Computed values

When Sr3PbO4 [Pm-3m] is calculated with RPA@r2SCAN (remark: doubtful: the cell and its end members may not have kept one structure), the formation energy referenced to the Fm3̄m phases of SrO and PbO is -30.95 meV atom⁻¹.